LiYS2 in R-3m, Ti substituting for Y, 25% Ti by PBE+U → total magnetic moment per cell 1 Bohr magnetons, largest local spin magnetic moment μ_spin 0.885 Bohr magnetons
Ti4CN in I-4m2, (100) surface, 6.2 Å film by PET-OMAD-S (machine-learned potential) → surface formation energy 1.95 J/m2
Cd2HgSTe2 in P3m1, No. 156, Br substitutional on Te (next to 1 Cd and 3 Hg), sublattice concentration 1/8 by PET-OMat-S (machine-learned potential) → substitution energy -0.40 eV
tetragonal WO3 in P4/nmm, No. 129, neutral native W interstitial, supercell size: 32 atoms by r2SCAN meta-GGA (remark: doubtful: the moment doesn't fit the electron count, so bands are partly filled on this k-mesh) → total magnetic moment per cell 3.185 Bohr magnetons, largest local spin magnetic moment μ_spin 2.168 Bohr magnetons
In2SeS in R3m, No. 160, two-dimensional crystal, 3-layer by PBE+D3(BJ) → cleavage energy Ecl 0.31 J/m2
HfSnSi2O8 in I-4m2, No. 119 by DFT (PBE) → hole effective mass mh* harmonically averaged over directions 2.283 m_0
Ca3GaAl2Sb (calcium gallium aluminum antimonide) in Imm2, No. 44 by SevenNet-l3i5 (machine-learned potential) → average volume per atom 27.1 Å³ per atom
Zr4WC5 in R-3m, Ti substituting for Zr (site 1 of 2), 1 in 16 by DFT (PBE) → density of states within about 0.4 eV of the Fermi energy 0.240 states/eV per atom
FeSb2 (iron antimonide) in Pnnm, No. 58, (001) slab, 7.8-Å-thick slab by PET-OMAD-S (machine-learned potential) → surface formation energy 1.18 J/m2
intermetallic ScNbGa2, (110)-oriented film, ~8 Å thick by DFT (PBEsol) → density of states within about 0.2 eV of the Fermi energy 0.766 states/eV per atom
GaInPSb in P3m1 by DFT (PBE) → unit-cell parameter a 4.292 Å, c 7.062 Å, theoretical density 4.971 g/cm^3, average nearest-neighbour interatomic distance 2.518 Å, average distance from P to its 4 nearest neighbors 2.561 Å
ScAuSi in P-6m2, Ti substituting for Sc (site 1 of 2), 25% Ti by DFT (PBEsol) → density of states within about 0.4 eV of the Fermi energy 0.349 states/eV per atom
hcp Al in P63/mmc, (11-20) surface, 21.5 Å film by PET-OMAD-S (machine-learned potential) → surface formation energy 1.09 J/m2 [measured: Al (Fm-3m): mean surface energy 1.1 J/m² (300 K, approximate)]
EuGaAl2As (europium gallium aluminum arsenide) in P3m1, No. 156, (11-20) slab, 4.2-Å-thick slab by DFT (PBEsol) → net magnetization 1.40 μB per atom
MgCdO2 (magnesium cadmium oxide) in P4/mmm, No. 123 by DFT (PBEsol) → average volume per atom 11.6 Å³ per atom
Sc2In2AlN5 (scandium indium aluminum nitride) in C2/m, No. 12, neutral In-site vacancy, supercell size: 30 atoms by r2SCAN meta-GGA (remark: doubtful: the moment doesn't fit the electron count, so bands are partly filled on this k-mesh) → total magnetic moment per cell 2.162 Bohr magnetons, largest local spin magnetic moment μ_spin 0.235 Bohr magnetons
NbPSe(001) in Immm, No. 71, 6.2-Å-thick slab by SevenNet-0 (machine-learned potential) → surface formation energy 1.09 J/m2
MnPSe3 in C2/m, No. 12 by DFT-LDA → net magnetization 0.90 μB per atom
InGa3Se4 (indium gallium selenide) in Cm, No. 8, two-dimensional crystal, 2-layer by r²SCAN+D3(BJ) (remark: doubtful) → conduction band minimum below the vacuum level 3.88 eV
W2MoS3Se3 in Cm, No. 8, two-dimensional crystal, 1-layer slab by vdW-DF2 (remark: doubtful) → conduction band minimum below the vacuum level 4.15 eV
Li3N in P6/mmm, (10-10) surface, 12.5 Å film by HSE06@PBE → calculated direct gap Eg,dir 2.097 eV
CuGaAsCl(010) in Cc, No. 9, 7.9-Å-thick slab by DFT (PBE) → conduction band minimum below the vacuum level 3.74 eV
Ga6Te3SeS2, neutral S-site vacancy in a sheet, supercell size: 36 atoms by HSE06 hybrid DFT → calculated maximum bandgap in the neighbourhood of the Fermi energy 1.123 eV, calculated highest occupied to lowest unoccupied eigenvalue gap 1.123 eV
Ru, (0001)-oriented film, ~11 Å thick by LDA (VWN) → density of states within about 0.2 eV of the Fermi energy 1.187 states/eV per atom